First-principles data

We ran PBEsol+DMFT at 600 K with a fixed double counting, paramagnetic on the Ti-Fe-Co compound TiFeCo2 in Fm-3m, No. 225 (double counting: fixed, kelvin: 600) and found that its DMFT gap in the paramagnetic phase is 0.0 eV, its largest long-lived local moment along one axis in paramagnetic DMFT is 2.5 μ_B and its largest DMFT instantaneous local moment m_inst along the spin quantisation axis is 2.74 μ_B.